Calculated properties

PET-OMat-S (machine-learned potential) predicts that In₂GaAl₂Sb₅ in R3m has a minimum optical phonon frequency ω_min at the Γ point (imaginary modes negative) of 27.41 cm⁻¹.

MACE-MPA-0 (machine-learned potential) gives InGaNSb in P3m1 a minimum optical phonon frequency ω_min at the Γ point (imaginary modes negative) of 60.26 cm⁻¹.